HSE06 hybrid DFT predicts that cubic LiReO<sub>4</sub> in F-43m, #216 has a calculated band gap of 6.03 eV.
HSE06 hybrid DFT predicts that ZrTa2O6(O2) in F222 has a calculated band gap of 3.62 eV.
r2SCAN meta-GGA gives orthorhombic Fe<sub>2</sub>Co<sub>2</sub>B in Amm2, #38 a calculated band gap of 0.00 eV.
r2SCAN meta-GGA predicts that monoclinic Sc<sub>2</sub>MoO<sub>6</sub> in C2/c, #15 has a calculated band gap of 2.78 eV.
HSE06 hybrid DFT predicts that orthorhombic ZrNH in Pnma, #62 has a calculated band gap of 1.31 eV.
GW (G0W0@r2SCAN) gives monoclinic GeO<sub>2</sub> in C2/m, #12 a calculated band gap of 4.85 eV. As measured, GeO2 (amorphous) has an optical gap of 5.63 eV.
HSE06 hybrid DFT predicts that cubic In<sub>2</sub>Tc<sub>2</sub>O<sub>7</sub> in Fd-3m, #227 has a calculated band gap of 1.74 eV.
HSE06 hybrid DFT gives tetragonal CsHgF<sub>2</sub> in P4/mmm, #123 a calculated band gap of 3.00 eV.
r2SCAN+rVV10 predicts that cubic SnS in P2<sub>1</sub>3, #198 has a calculated band gap of 1.81 eV. In the lab, SnS (α, herzenbergite) shows a band gap of 1.1 eV (bulk).
r2SCAN meta-GGA gives cubic Mn<sub>3</sub>Co<sub>2</sub>Si in Fd-3m, #227 a calculated band gap of 0.00 eV.
G0W0 with spin-orbit coupling gives Sb2TeS2 in Pnma a calculated band gap of 1.71 eV.
r2SCAN meta-GGA predicts that monoclinic YMgAuO<sub>3</sub> in P2<sub>1</sub>/c, #14 has a calculated band gap of 2.17 eV.